Within PBEsol, WTaGe2Si2 [P4mm] is found to have a bulk modulus of 194 GPa.